Calculated properties

MnNi6Zn2 (Fmmm); DFT (r2SCAN); electric field gradient (EFG) V_zz at manganese nuclei: -2.16 ×10²¹ V/m²; EFG asymmetry parameter η at the Mn site: 0.14; absolute value of the nuclear quadrupole coupling constant of manganese: 17.2 MHz; highest NQR transition frequency for Mn: 5.14 MHz; electric field gradient (EFG) V_zz at zinc nuclei: -1.27 ×10²¹ V/m²; EFG asymmetry parameter η at the Zn site: 0.04
Mg7Ag2 (P-3m1); DFT (r2SCAN); electric field gradient (EFG) V_zz at silver nuclei: 1.53 ×10²¹ V/m²; EFG asymmetry parameter η at the Ag site: 0.00
Sr2ReO3N (Cmcm); DFT (r2SCAN); electric field gradient (EFG) V_zz at strontium nuclei: -4.01 ×10²¹ V/m²; EFG asymmetry parameter η at the Sr site: 0.03; absolute value of the nuclear quadrupole coupling constant of strontium: 29.6 MHz; highest NQR transition frequency for Sr: 4.93 MHz; electric field gradient (EFG) V_zz at rhenium nuclei: 19.2 ×10²¹ V/m²; EFG asymmetry parameter η at the Re site: 0.40
Ca3Rh2Zn4 (C2/m); DFT (r2SCAN); electric field gradient (EFG) V_zz at rhodium nuclei: 4.46 ×10²¹ V/m²; EFG asymmetry parameter η at the Rh site: 0.02
ordered LaGa0.5Al1.5 (Fmmm); DFT (r2SCAN); electric field gradient (EFG) V_zz at gallium nuclei: 1.56 ×10²¹ V/m²; EFG asymmetry parameter η at the Ga site: 0.12; absolute value of the nuclear quadrupole coupling constant of gallium: 6.45 MHz; highest NQR transition frequency for Ga: 3.23 MHz
Ca2Pd6Ge (R-3m); DFT (r2SCAN); electric field gradient (EFG) V_zz at calcium nuclei: 0.74 ×10²¹ V/m²; EFG asymmetry parameter η at the Ca site: 0.00; absolute value of the nuclear quadrupole coupling constant of calcium: 0.727 MHz; highest NQR transition frequency for Ca: 0.156 MHz; electric field gradient (EFG) V_zz at palladium nuclei: -8.56 ×10²¹ V/m²; EFG asymmetry parameter η at the Pd site: 0.00
PbTiV2O8 (Cc); DFT (r2SCAN); electric field gradient (EFG) V_zz at lead nuclei: -9.27 ×10²¹ V/m²; EFG asymmetry parameter η at the Pb site: 0.90; electric field gradient (EFG) V_zz at titanium nuclei: -2.30 ×10²¹ V/m²; EFG asymmetry parameter η at the Ti site: 0.58; absolute value of the nuclear quadrupole coupling constant of titanium: 13.8 MHz; highest NQR transition frequency for Ti: 2.85 MHz
PtCuGa (P3m1); DFT (r2SCAN); electric field gradient (EFG) V_zz at copper nuclei: -1.14 ×10²¹ V/m²; EFG asymmetry parameter η at the Cu site: 0.00; absolute value of the nuclear quadrupole coupling constant of copper: 6.07 MHz; highest NQR transition frequency for Cu: 3.04 MHz; electric field gradient (EFG) V_zz at gallium nuclei: 9.53 ×10²¹ V/m²; EFG asymmetry parameter η at the Ga site: 0.00
C10H12Br2O4 (P21/c); r2SCAN+rVV10; electric field gradient (EFG) V_zz at bromine nuclei: 70.4 ×10²¹ V/m²; EFG asymmetry parameter η at the Br site: 0.05; absolute value of the nuclear quadrupole coupling constant of bromine: 525 MHz; highest NQR transition frequency for Br: 263 MHz
AsCl3 (P2_12_12_1); r2SCAN+rVV10; electric field gradient (EFG) V_zz at arsenic nuclei: -18.4 ×10²¹ V/m²; EFG asymmetry parameter η at the As site: 0.04; absolute value of the nuclear quadrupole coupling constant of arsenic: 138 MHz; highest NQR transition frequency for As: 69.1 MHz
C44H32O2P2 (C2); r2SCAN+rVV10; electric field gradient (EFG) V_zz at phosphorus nuclei: -15.7 ×10²¹ V/m²; EFG asymmetry parameter η at the P site: 0.88; electric field gradient (EFG) V_zz at oxygen nuclei: 16.0 ×10²¹ V/m²; EFG asymmetry parameter η at the O site: 0.53; absolute value of the nuclear quadrupole coupling constant of oxygen: 9.92 MHz; highest NQR transition frequency for O: 2.83 MHz
RbZn2MnCl8 (P-1); r2SCAN+U+rVV10; electric field gradient (EFG) V_zz at rubidium nuclei: 3.18 ×10²¹ V/m²; EFG asymmetry parameter η at the Rb site: 0.15; absolute value of the nuclear quadrupole coupling constant of rubidium: 10.3 MHz; highest NQR transition frequency for Rb: 5.15 MHz; electric field gradient (EFG) V_zz at zinc nuclei: -4.68 ×10²¹ V/m²; EFG asymmetry parameter η at the Zn site: 0.51
AuF2 (Cmce); r2SCAN+rVV10; electric field gradient (EFG) V_zz at fluorine nuclei: 18.5 ×10²¹ V/m²; EFG asymmetry parameter η at the F site: 0.32
LaPt2As2 (I4/mmm); DFT (r2SCAN); electric field gradient (EFG) V_zz at lanthanum nuclei: -0.94 ×10²¹ V/m²; EFG asymmetry parameter η at the La site: 0.00; absolute value of the nuclear quadrupole coupling constant of lanthanum: 4.69 MHz; highest NQR transition frequency for La: 1.01 MHz; electric field gradient (EFG) V_zz at arsenic nuclei: -7.53 ×10²¹ V/m²; EFG asymmetry parameter η at the As site: 0.00
Rb2K3OsO6 (C2/m); DFT (r2SCAN); electric field gradient (EFG) V_zz at rubidium nuclei: 10.5 ×10²¹ V/m²; EFG asymmetry parameter η at the Rb site: 0.15; absolute value of the nuclear quadrupole coupling constant of rubidium: 33.8 MHz; highest NQR transition frequency for Rb: 17.0 MHz
Li5SbS4 (Immm); DFT (r2SCAN); electric field gradient (EFG) V_zz at antimony nuclei: 2.87 ×10²¹ V/m²; EFG asymmetry parameter η at the Sb site: 0.98; absolute value of the nuclear quadrupole coupling constant of antimony: 37.7 MHz; highest NQR transition frequency for Sb: 10.0 MHz
CaY2RhO6 (P2_1/c); DFT (r2SCAN); electric field gradient (EFG) V_zz at yttrium nuclei: -10.6 ×10²¹ V/m²; EFG asymmetry parameter η at the Y site: 0.79; electric field gradient (EFG) V_zz at calcium nuclei: 2.09 ×10²¹ V/m²; EFG asymmetry parameter η at the Ca site: 0.38; absolute value of the nuclear quadrupole coupling constant of calcium: 2.06 MHz; highest NQR transition frequency for Ca: 0.435 MHz
Cs6AuBr3F2 (C2/m); r2SCAN+rVV10; electric field gradient (EFG) V_zz at fluorine nuclei: -0.71 ×10²¹ V/m²; EFG asymmetry parameter η at the F site: 0.49
Rh2PtSn4 (R-3m); DFT (r2SCAN); electric field gradient (EFG) V_zz at rhodium nuclei: -7.92 ×10²¹ V/m²; EFG asymmetry parameter η at the Rh site: 0.00
Y2CoRuGa (Imm2); DFT (r2SCAN); electric field gradient (EFG) V_zz at yttrium nuclei: -7.29 ×10²¹ V/m²; EFG asymmetry parameter η at the Y site: 0.95; electric field gradient (EFG) V_zz at cobalt nuclei: -1.90 ×10²¹ V/m²; EFG asymmetry parameter η at the Co site: 0.31; absolute value of the nuclear quadrupole coupling constant of cobalt: 19.3 MHz; highest NQR transition frequency for Co: 4.09 MHz
TlDySiS4 (P2_1/m); r2SCAN+rVV10; electric field gradient (EFG) V_zz at thallium nuclei: 6.49 ×10²¹ V/m²; EFG asymmetry parameter η at the Tl site: 0.15; electric field gradient (EFG) V_zz at silicon nuclei: -1.09 ×10²¹ V/m²; EFG asymmetry parameter η at the Si site: 0.21
BaAg7F12 (Im-3); DFT (r2SCAN); electric field gradient (EFG) V_zz at barium nuclei: 0.00 ×10²¹ V/m²; electric field gradient (EFG) V_zz at fluorine nuclei: 6.60 ×10²¹ V/m²; EFG asymmetry parameter η at the F site: 0.97
YScSb (I4/mmm); r2SCAN+rVV10; electric field gradient (EFG) V_zz at yttrium nuclei: -3.57 ×10²¹ V/m²; EFG asymmetry parameter η at the Y site: 0.00; electric field gradient (EFG) V_zz at scandium nuclei: -2.28 ×10²¹ V/m²; EFG asymmetry parameter η at the Sc site: 0.09; absolute value of the nuclear quadrupole coupling constant of scandium: 12.1 MHz; highest NQR transition frequency for Sc: 2.59 MHz
La2W2C3 (C2/m); DFT (r2SCAN); electric field gradient (EFG) V_zz at lanthanum nuclei: -17.0 ×10²¹ V/m²; EFG asymmetry parameter η at the La site: 0.36; absolute value of the nuclear quadrupole coupling constant of lanthanum: 84.8 MHz; highest NQR transition frequency for La: 17.9 MHz; electric field gradient (EFG) V_zz at tungsten nuclei: -47.4 ×10²¹ V/m²; EFG asymmetry parameter η at the W site: 0.31
Li2SrP2O7 (R32); DFT (r2SCAN); electric field gradient (EFG) V_zz at lithium nuclei: 0.36 ×10²¹ V/m²; EFG asymmetry parameter η at the Li site: 0.00; absolute value of the nuclear quadrupole coupling constant of lithium: 0.352 MHz; highest NQR transition frequency for Li: 0.176 MHz; electric field gradient (EFG) V_zz at strontium nuclei: -4.95 ×10²¹ V/m²; EFG asymmetry parameter η at the Sr site: 0.00
NaTlW2O8 (P2/c); DFT (r2SCAN); electric field gradient (EFG) V_zz at tungsten nuclei: 14.4 ×10²¹ V/m²; EFG asymmetry parameter η at the W site: 0.97
CsAgZrTe3 (P2_1/m); r2SCAN+rVV10; electric field gradient (EFG) V_zz at cesium nuclei: -5.10 ×10²¹ V/m²; EFG asymmetry parameter η at the Cs site: 0.46; absolute value of the nuclear quadrupole coupling constant of cesium: 0.423 MHz; highest NQR transition frequency for Cs: 0.089 MHz; electric field gradient (EFG) V_zz at silver nuclei: 1.13 ×10²¹ V/m²; EFG asymmetry parameter η at the Ag site: 0.48
Ca2CuRuO6 (C2); r2SCAN+U; electric field gradient (EFG) V_zz at calcium nuclei: -2.79 ×10²¹ V/m²; EFG asymmetry parameter η at the Ca site: 0.47; absolute value of the nuclear quadrupole coupling constant of calcium: 2.75 MHz; highest NQR transition frequency for Ca: 0.577 MHz; electric field gradient (EFG) V_zz at copper nuclei: 6.07 ×10²¹ V/m²; EFG asymmetry parameter η at the Cu site: 0.04
Ba2Al7Si (P-4m2); DFT (r2SCAN); electric field gradient (EFG) V_zz at barium nuclei: 2.26 ×10²¹ V/m²; EFG asymmetry parameter η at the Ba site: 0.72; absolute value of the nuclear quadrupole coupling constant of barium: 12.9 MHz; highest NQR transition frequency for Ba: 6.97 MHz; electric field gradient (EFG) V_zz at silicon nuclei: -4.14 ×10²¹ V/m²; EFG asymmetry parameter η at the Si site: 0.00
KTlPdBr4 (Pmmm); r2SCAN+rVV10; electric field gradient (EFG) V_zz at potassium nuclei: 0.35 ×10²¹ V/m²; EFG asymmetry parameter η at the K site: 0.77; absolute value of the nuclear quadrupole coupling constant of potassium: 0.509 MHz; highest NQR transition frequency for K: 0.278 MHz; electric field gradient (EFG) V_zz at thallium nuclei: -2.89 ×10²¹ V/m²; EFG asymmetry parameter η at the Tl site: 0.89
Ba3Cu2Al7 (R-3m); DFT (r2SCAN); electric field gradient (EFG) V_zz at copper nuclei: -1.02 ×10²¹ V/m²; EFG asymmetry parameter η at the Cu site: 0.00; absolute value of the nuclear quadrupole coupling constant of copper: 5.43 MHz; highest NQR transition frequency for Cu: 2.72 MHz
ScZr2GaC (P4/mmm); DFT (r2SCAN); electric field gradient (EFG) V_zz at scandium nuclei: -10.8 ×10²¹ V/m²; EFG asymmetry parameter η at the Sc site: 0.00; absolute value of the nuclear quadrupole coupling constant of scandium: 57.6 MHz; highest NQR transition frequency for Sc: 12.3 MHz; electric field gradient (EFG) V_zz at zirconium nuclei: -26.5 ×10²¹ V/m²; EFG asymmetry parameter η at the Zr site: 0.18